Simulation summary

At the r²SCAN level, tetragonal BeZnO2 (I-42d) (+0.5% isotropic strain within the (100) plane) shows a strain energy per atom of 0.293 meV per atom and a mean in-plane normal stress in the tension-positive convention of 1.179 GPa.
At the LDA level, tetragonal AlN (aluminium nitride) (P4_2/mnm) (-2% isotropic strain within the (110) plane) shows a strain energy per atom of 12.36 meV per atom and a mean in-plane normal stress in the tension-positive convention of -9.594 GPa.
At the PBEsol level, spinel magnesium orthogermanate (+1% isotropic strain within the (001) plane) shows a strain energy per atom of 1.807 meV per atom and a mean in-plane normal stress in the tension-positive convention of 2.827 GPa.
According to vdW-DF-cx, tetragonal Mg3BN3 (magnesium boronitride) (P4/mmm) ((001) in-plane biaxial strain of +3%, no out-of-plane cell relaxation) has a strain energy per atom of 16.16 meV per atom and a mean in-plane normal stress in the tension-positive convention of 7.559 GPa.
At the r²SCAN+rVV10 level, rhombohedral Pb3Zn2Se5 (R3m) (+2% isotropic strain within the (0001) plane) shows a strain energy per atom of 5.168 meV per atom and a mean in-plane normal stress in the tension-positive convention of 1.496 GPa.
At the LDA level, TaNb5S6 (P-31m) (+2% biaxial strain in the (0001) plane) (remark: doubtful) shows a strain energy per atom of 11.30 meV per atom.
At the PBEsol level, orthorhombic Sc2FeRuIn2 (Amm2) (+3.6% [100] uniaxial strain, lateral dimensions fixed) shows a strain energy per atom of 14.63 meV per atom and an axial stress under uniaxial loading (tensile positive) of 7.213 GPa.
According to LDA, orthorhombic CdHg2ZnTeS3 (Amm2) (shear strain of +2.25% between the [010] and [001] directions) has a strain energy per atom of 1.159 meV per atom and a tangential stress of 0.654 GPa.
According to optB88-vdW, monoclinic Na2CaHfTe4 (P2/m) ((001) in-plane biaxial strain of -2.4%, no out-of-plane cell relaxation) has a strain energy per atom of 10.21 meV per atom and a mean in-plane normal stress in the tension-positive convention of -2.345 GPa.
According to PET-OMat-S (machine-learned potential), NaCl-type chromium monocarbide (+1.6% isotropic strain within the (110) plane) has a strain energy per atom of 7.808 meV per atom and a mean in-plane normal stress in the tension-positive convention of 8.862 GPa.
At the PBEsol level, RbBrF2 (P63/mmc) (+1.5% shear strain between [0001] and [1-100]) shows a strain energy per atom of -0.018 meV per atom and a tangential stress of -0.013 GPa.
According to PET-OMat-S (machine-learned potential), rhombohedral LiFeF6 (R-3) (shear strain of +1.8% between the [0001] and [11-20] directions) has a strain energy per atom of 0.206 meV per atom and a tangential stress of 0.306 GPa.
According to PBEsol, orthorhombic Si2CGe (Pmm2) (uniaxially strained by -2.25% along [010]) (remark: doubtful: the k-mesh, or the interpolation on it, may be too coarse) has a strain energy per atom of 3.214 meV per atom and an axial stress under uniaxial loading (tensile positive) of -2.724 GPa.
According to r²SCAN+D3(BJ), Al2Te5 (Cmc21) (-1% biaxial strain in the (001) plane) has a strain energy per atom of 1.181 meV per atom and a mean in-plane normal stress in the tension-positive convention of -0.587 GPa.
According to SevenNet-l3i5 (machine-learned potential), Sc3S2 (R-3m) (+2.4% uniaxial strain along [0001]) has a strain energy per atom of 2.933 meV per atom and an axial stress under uniaxial loading (tensile positive) of 2.037 GPa.
At the r²SCAN level, CuAgZnGeS4 (I-4) (+1.12% shear strain between [110] and [001]) shows a strain energy per atom of 0.284 meV per atom and a tangential stress of 0.410 GPa.
According to r²SCAN+D4, tetragonal SrCu2O2 (I4_1/amd) (uniaxially strained by -2% along [001]) has a strain energy per atom of 2.716 meV per atom and an axial stress under uniaxial loading (tensile positive) of -3.014 GPa.
At the r²SCAN level, wurtzite-derived Mg2PN3 (-1% isotropic strain within the (100) plane) shows a strain energy per atom of 2.212 meV per atom and a mean in-plane normal stress in the tension-positive convention of -3.040 GPa.
At the r²SCAN level, tetragonal MnGaGe (P4/nmm) (-2.4% [100] uniaxial strain, lateral dimensions fixed) (remark: doubtful) shows a strain energy per atom of 2.296 meV per atom.
According to PBEsol, monoclinic Cu2CdSiSeTe3 (Cm) (uniaxially strained by -2% along [100]) has a strain energy per atom of 2.100 meV per atom and an axial stress under uniaxial loading (tensile positive) of -1.301 GPa.
At the HSE06 level, cubic Cu3PSe4 (copper selenophosphate) (P-43m) (-1% isotropic strain within the (001) plane) shows a strain energy per atom of 0.982 meV per atom and a mean in-plane normal stress in the tension-positive convention of -0.758 GPa.
At the r²SCAN+D3(BJ) level, orthorhombic CsHO (Cmc2_1) (-1.5% isotropic strain within the (001) plane) shows a strain energy per atom of 0.853 meV per atom and a mean in-plane normal stress in the tension-positive convention of -0.530 GPa.
According to r²SCAN, trigonal CsAgHfF6 (P312) (shear strain of +2.25% between the [1-100] and [11-20] directions) has a strain energy per atom of 0.098 meV per atom and a tangential stress of 0.069 GPa.
According to r²SCAN+D3(BJ)-ATM, orthorhombic YInO3 (yttrium indate) (Pnma) (+1.5% isotropic strain within the (001) plane) has a strain energy per atom of 4.908 meV per atom and a mean in-plane normal stress in the tension-positive convention of 4.007 GPa.